First-principles data

r2SCAN meta-GGA gives SrSi6N8 (space group Imm2, #44) (T = 600 K) a frequency at 50% cumulative lattice thermal conductivity for 100 nm grains of 272 cm-1 and a frequency at 90% cumulative lattice thermal conductivity for 100 nm grains of 539 cm-1. r2SCAN+rVV10 predicts that HgO2 (space group C2/m, #12) (remark: without LO-TO splitting) has an ω_max(Γ) of 861 cm-1. r2SCAN with spin–orbit coupling predicts that As2Se3 (space group C2/m, #12) (remark: The undoped crystal's own electrons and holes change the coefficient by 10 μV/K or more up to 10¹⁸ per cm³ at 600 K and up to 10¹⁹ at 900 K, and the second set's often at heavier doping and lower temperature too. Those values, of which some even have their sign reversed, hang on the gap, and on giving electrons and holes the same relaxation time. r2SCAN usually makes a gap too narrow. HSE06 gives these bands a gap of 1.03 eV) has a 600 K thermoelectric power (TEP) without doping of -342 μV/K and a 900 K thermoelectric power (TEP) without doping of -244 μV/K. r2SCAN+rVV10 and r2SCAN predicts that MgGaAlSe4 (space group I-4, #82) (remark: signs depend on the cell's orientation) has a piezoelectric coefficient d14 of 4.3 pC/N, a piezoelectric coefficient d15 of -1.0 pC/N, a piezoelectric coefficient d31 of -1.4 pC/N and a piezoelectric coefficient d36 of 7.8 pC/N. r2SCAN+U gives SrMgNi(PO4)2 (space group P-1, #2) an RMS atomic displacement (Sr, a axis, 298 K) of 0.100 angstrom, an rms vibrational amplitude of Sr in the b direction at 298 K of 0.090 angstrom, an rms displacement of Sr along c at 298 K of 0.083 angstrom, an RMS atomic displacement (Mg, a axis, 298 K) of 0.074 angstrom, an rms vibrational amplitude of Mg in the b direction at 298 K of 0.121 angstrom and an rms displacement of Mg along c at 298 K of 0.103 angstrom. r2SCAN meta-GGA predicts that the 3d core orbital of arsenic in ordered GaSb0.125As0.875 (space group F-43m, #216) (reference: arsenic, in space group 166) has an E_B measured from E_VBM of 40.62 eV, a core-level binding energy shift of -1.08 eV, an initial-state contribution to the core-level shift of -1.33 eV and a final-state contribution to the core-level shift of 0.25 eV. r2SCAN+rVV10 and r2SCAN predicts that BiCu2AlSe4 (space group I-42m, #121) has a frequency of the strongest Raman-active phonon of 170 cm-1, a % of total integrated Raman intensity in the dominant peak of 36, an absolute Raman efficiency of the dominant peak of 9200 ×10⁻⁹ per cm per sr, a combined scattering efficiency of all Raman-active modes of 25000 ×10⁻⁹ per cm per sr and an average electronic permittivity ε_el of 9.73. HSE06 with spin–orbit coupling predicts that hole carriers in Ag3Sn2Ge3P6 (space group I-43m, #217) has a Seebeck coefficient at 600 K and a carrier concentration of 1e+18 cm⁻³ of 26 μV/K, a Seebeck coefficient at 600 K and a carrier concentration of 1e+19 cm⁻³ of 421 μV/K, a Seebeck coefficient at 600 K and a carrier concentration of 1e+20 cm⁻³ of 262 μV/K and a Seebeck coefficient at 600 K and a carrier concentration of 1e+21 cm⁻³ of 57 μV/K.